Calculated properties

According to DFT-r2SCAN, In2S3 in Cm has a powder d of 12.9 pm/V, a largest d with pump and harmonic polarised alike of 23.5 pm/V and a Miller ratio of 0.064 pm/V.

At the DFT-r2SCAN level, TlBe2(BO3)F2 in R32, No. 155 shows a powder d of 0.51 pm/V, a largest d with pump and harmonic polarised alike of 0.74 pm/V and a Miller ratio of 0.110 pm/V.

According to DFT-r2SCAN, Y2WO6 in P2_12_12_1, No. 19 has a powder d of 0.51 pm/V, a largest d with pump and harmonic polarised alike of 0.69 pm/V and a Miller ratio of 0.014 pm/V.

At the DFT-r2SCAN level, Ba2LaInO5 in Cmc2_1, No. 36 shows a powder d of 1.33 pm/V, a largest d with pump and harmonic polarised alike of 2.27 pm/V and a Miller ratio of 0.043 pm/V.

According to DFT-r2SCAN, ordered FeSe0.5S1.5 in Pm, No. 6 has a powder d of 20.5 pm/V, a largest d with pump and harmonic polarised alike of 37.5 pm/V and a Miller ratio of 0.006 pm/V.

At the DFT-r2SCAN level, ordered ZnGe0.5Si0.5As2 in I-4, No. 82 shows a powder d of 122 pm/V, a largest d with pump and harmonic polarised alike of 167 pm/V and a Miller ratio of 0.088 pm/V.

According to DFT-r2SCAN, SrAg2SnS4 in I222, No. 23 has a powder d of 4.54 pm/V, a largest d with pump and harmonic polarised alike of 6.20 pm/V and a Miller ratio of 0.032 pm/V.

At the DFT-r2SCAN level, Mg2SnGeN4 in Pmn21 shows a powder d of 0.92 pm/V, a largest d with pump and harmonic polarised alike of 1.41 pm/V and a Miller ratio of 0.013 pm/V.

At the DFT-r2SCAN level, BiGaO3 in R3c, No. 161 shows a powder d of 8.30 pm/V, a largest d with pump and harmonic polarised alike of 11.3 pm/V and a Miller ratio of 0.090 pm/V.

According to DFT-r2SCAN, GeAs4S8 in F-43m, No. 216 has a powder d of 16.0 pm/V, a largest d with pump and harmonic polarised alike of 21.8 pm/V, a refractive index of 3.224 and a Miller ratio of 0.019 pm/V.

At the DFT-r2SCAN level, Na2PtSe2 in Cmc2_1, No. 36 shows a powder d of 27.7 pm/V, a largest d with pump and harmonic polarised alike of 49.1 pm/V and a Miller ratio of 0.159 pm/V.

According to DFT-r2SCAN, ordered Mg0.4Zn0.6Se0.2S0.8 in I-4m2, No. 119 has a powder d of 4.92 pm/V, a largest d with pump and harmonic polarised alike of 6.72 pm/V and a Miller ratio of 0.089 pm/V.

At the DFT-r2SCAN level, NaSbP2S6 in P2_1, No. 4 shows a powder d of 18.7 pm/V, a largest d with pump and harmonic polarised alike of 39.4 pm/V and a Miller ratio of 0.213 pm/V.

According to DFT-r2SCAN, LaBS3 in Pna2_1, No. 33 has a powder d of 12.5 pm/V, a largest d with pump and harmonic polarised alike of 19.3 pm/V and a Miller ratio of 0.105 pm/V.

According to DFT-r2SCAN, NaMg4V3O12 in I-42d has a powder d of 0.91 pm/V, a largest d with pump and harmonic polarised alike of 1.25 pm/V and a Miller ratio of 0.062 pm/V.

According to DFT-r2SCAN, Mg2CdSeS2 in Cmc21 has a powder d of 2.66 pm/V, a largest d with pump and harmonic polarised alike of 4.47 pm/V and a Miller ratio of 0.064 pm/V.